fluorinated m-HfO₂(1̄11) (18.3 F/nm²), recoil ejection of F from the surface, 1.31 nm² cell at 0 K, topmost F with 1 F-Hf bond to the surface, kick at 50° from the outward normal and a random open azimuth; r²SCAN (remark: not checked against measurements); frozen-atom removal energy (to take neutral F far away with every atom frozen): 7.15 eV